TiRuFeAl in F-43m | LDA+SOC | theoretical band gap Eg 0.00 eV
tetragonal PtAg3(100) surface in I4/mmm, 8.1 Å thick film | r²SCAN+SOC | DOS within ~0.2 eV of EF 0.314 states/eV per atom
orthorhombic NbW2Ge2Si4 in Fmm2, Hf_Nb, on 1 of 4 sublattice sites | PBEsol (remark: doubtful) | substitution energy 0.20 eV
tetragonal Ta5Mo4(100) surface in I4/mmm, 19.3 Å thick film | EAM (force field) | surface energy σ 2.39 J m⁻²